Computed values

| formula | space group | system | method | remark | migration energy E_m of H_i along the easiest route [eV] |
|---|---|---|---|---|---|
| Gd3Ga5O12 garnet | - | - | r2SCAN (on a learned potential's structures, which DFT didn't relax again where its forces were small, with any size correction from that potential's own relaxations) | - | 0.518 |
| gadolinium aluminum garnet (Gd3Al5O12) | - | - | r2SCAN (on a learned potential's structures, which DFT didn't relax again where its forces were small, with any size correction from that potential's own relaxations) | - | 0.538 |
| Ga2TiO5 (gallium titanium oxide) | Pnnm | ion: H, by: interstitial, directions: 1 | r2SCAN (on a learned potential's structures, which DFT didn't relax again where its forces were small, with any size correction from that potential's own relaxations) | - | 1.016 |
| Ba2Sc2O5 (barium scandium oxide) | Ima2 | ion: H, by: interstitial, directions: 1 | r2SCAN (on a learned potential's structures, which DFT didn't relax again where its forces were small, with any size correction from that potential's own relaxations) | here with no correction for the supercell's size | 0.23 |